When the reaction Ir(EtCp)(chd)* → Ir(cyclo[CH2CHCHCHCHCH])(EtCp)* + H* on Ir(211) precovered with 7.7 CO per nm² (1.82 nm² cell, chd: 1,3-cyclohexadiene) is calculated with harmonic transition-state theory on optB88-vdW//rev-vdW-DF2 (remark: the same calculation in rev-vdW-DF2 missed its lab check on clean surfaces' barriers; an adsorbate's ring lies on the surface, and has nearly left its metal; may be too fast, as any rise to the separated fragments isn't counted), the log10(k_f/s⁻¹) at 200 °C is 7.8, the log10(k_f/s⁻¹) at 300 °C is 8.7 and the log10(k_f/s⁻¹) at 400 °C is 9.3.
We ran harmonic transition-state theory on optB88-vdW//rev-vdW-DF2 on dissociation of NH* into H* and N* on the Al-terminated ZrAl₃(110) surface of the D0₂₃ phase (remark: the same calculation in rev-vdW-DF2 missed its lab check on barriers) and found that its log10(k_f/s⁻¹) at 200 °C is -0.4, its log10(k_f/s⁻¹) at 300 °C is 2.0, its log10(k_f/s⁻¹) at 400 °C is 3.7 and its base-10 logarithm of the per-site reverse rate constant in s⁻¹ at 300 °C and unit coverages is 2.1.
We ran harmonic transition-state theory on RPBE//rev-vdW-DF2 on RuCl₄* + Al* → RuCl₃* + AlCl* on Ru(0001) predosed to 13.8 Al per nm² (A = 1.02 nm²) (remark: the surface itself rearranges; the barrier may be too low, as DFT didn't follow the whole path; may be too fast, as any rise to the separated fragments isn't counted) and found that its 200 °C forward rate constant per site at unit coverages, log10(k/s⁻¹) is 3.6, its 300 °C forward rate constant per site at unit coverages, log10(k/s⁻¹) is 5.4 and its 400 °C forward rate constant per site at unit coverages, log10(k/s⁻¹) is 6.6.
We ran harmonic transition-state theory on RPBE//rev-vdW-DF2 on the reaction Zr(N(CH3)2)3(Cp)* + H* → Zr(N(CH3)2)2(Cp)* + HN(CH3)2* on Si-terminated ZrSi2(021) (axes c < a < b) (remark: the saddle is only one stage's, and another may be higher; DFT didn't follow the whole path) and found that its 200 °C forward rate constant per site at unit coverages, log10(k/s⁻¹) is -7.0, its 300 °C forward rate constant per site at unit coverages, log10(k/s⁻¹) is -3.8, its 400 °C forward rate constant per site at unit coverages, log10(k/s⁻¹) is -1.5 and its base-10 logarithm of the per-site reverse rate constant in s⁻¹ at 300 °C and unit coverages is -2.3.
When the reaction Ta(N(CH3)2)5(NH)* + H* → Ta(N(CH3)2)4(NH)* + HN(CH3)2* on N-terminated ε-TaN(10-11) is calculated with harmonic transition-state theory on RPBE//rev-vdW-DF2, the 200 °C forward rate constant per site at unit coverages, log10(k/s⁻¹) is -3.9, the 300 °C forward rate constant per site at unit coverages, log10(k/s⁻¹) is -0.8, the 400 °C forward rate constant per site at unit coverages, log10(k/s⁻¹) is 1.4 and the base-10 logarithm of the per-site reverse rate constant in s⁻¹ at 300 °C and unit coverages is -23.2.
When the reaction HfCpCl* → HfCl* + (Cp)* on Hf/N-terminated HfN(100) is calculated with harmonic transition-state theory on optB88-vdW//rev-vdW-DF2 (remark: the same calculation in rev-vdW-DF2 missed its lab check on barriers; only an estimate, as no saddle converged), the log10(k_f/s⁻¹) at 200 °C is -5.4, the log10(k_f/s⁻¹) at 300 °C is -2.1, the log10(k_f/s⁻¹) at 400 °C is 0.3 and the base-10 logarithm of the per-site reverse rate constant in s⁻¹ at 300 °C and unit coverages is 7.0.
We ran harmonic transition-state theory on RPBE//rev-vdW-DF2 on the elementary step Rh(cyclo[CCHCHCHCH])(CH₂CHCHCH₂)(ads) → Rh(CH₂CHCHCH₂)(ads) + cyclo[CCHCHCHCH](ads) on the Rh(211) surface (remark: an adsorbate's ring lies on the surface, and has nearly left its metal; no saddle, and the path may rise further) and found that its log10(k_f/s⁻¹) at 200 °C is 7.7, its log10(k_f/s⁻¹) at 300 °C is 8.6 and its log10(k_f/s⁻¹) at 400 °C is 9.2.
We ran harmonic transition-state theory on optB88-vdW//rev-vdW-DF2 on Al(CH₃)₂Cl* dissociation into Al(CH₃)₂* and Cl* on Al-terminated Al₃Ta(110) with 7.2 preadsorbed Br atoms per nm² (A = 1.4 nm²) (remark: the same calculation in rev-vdW-DF2 missed its lab check on clean surfaces' barriers; the surface itself rearranges; the layer rearranges into a lower form than its reference; the layer has a lower arrangement that the search missed; counts from the reactant's rearranged layer; may include a further rebuilding of the surface; may be too fast, as any rise to the separated fragments isn't counted) and found that its log10(k_f/s⁻¹) at 200 °C is 6.5, its log10(k_f/s⁻¹) at 300 °C is 7.6 and its log10(k_f/s⁻¹) at 400 °C is 8.4.
We ran harmonic transition-state theory on r2SCAN+rVV10//rev-vdW-DF2 on the reaction Ni(tmeda)Cl2* → Ni(CH3N(CH2)CH2CH2N(CH3)CH3)Cl2* + H* on Ni/Si-terminated NiSi(111) precovered with 3.9 I per nm² (1.54 nm² cell, tmeda: tetramethylethylenediamine) (remark: the same calculation in rev-vdW-DF2 missed its lab check on clean surfaces' barriers; the barrier may be too high, as the path starts above the reactants' lowest state; the barrier may be too low, as DFT didn't follow the whole path; may be too fast, as any rise to the separated fragments isn't counted; may be bound too weakly, as this method favours another spin) and found that its log10(k_f/s⁻¹) at 200 °C is -7.3, its log10(k_f/s⁻¹) at 300 °C is -3.7 and its log10(k_f/s⁻¹) at 400 °C is -1.1.
When the reaction HI* → H* + I* on Mo(110) precovered with 2.7 CH2CHCH2 per nm² (1.12 nm² cell) is calculated with harmonic transition-state theory on rev-vdW-DF2 (remark: this method missed its lab check on clean surfaces' barriers), the log10(k_f/s⁻¹) at 200 °C is 9.9, the log10(k_f/s⁻¹) at 300 °C is 10.4, the log10(k_f/s⁻¹) at 400 °C is 10.8 and the base-10 logarithm of the per-site reverse rate constant in s⁻¹ at 300 °C and unit coverages is -10.2.
We ran harmonic transition-state theory on optB88-vdW//rev-vdW-DF2 on Si₃H₈* → SiH₃SiH₂* + SiH₃* on Co-precovered, Si-terminated CoSi₂(111) (5.4 Co/nm²) (A = 1.12 nm²) (remark: the same calculation in rev-vdW-DF2 missed its lab check on clean surfaces' barriers; a pose with a barely broken bond is lower; an adsorbed state may be short-lived; it may split as it lands; the program warned about an electronic state; the path may rise further; only an estimate, as no saddle converged) and found that its log10(k_f/s⁻¹) at 200 °C is 9.2, its log10(k_f/s⁻¹) at 300 °C is 9.8 and its log10(k_f/s⁻¹) at 400 °C is 10.3.
When the bond scission of adsorbed PtI₂ that gives PtI* and I* on platinum (111) is calculated with harmonic transition-state theory on rev-vdW-DF2 (remark: this method missed its lab check on barriers), the log10(k_f/s⁻¹) at 200 °C is 9.4, the log10(k_f/s⁻¹) at 300 °C is 9.9, the log10(k_f/s⁻¹) at 400 °C is 10.3 and the base-10 logarithm of the per-site reverse rate constant in s⁻¹ at 300 °C and unit coverages is 10.0.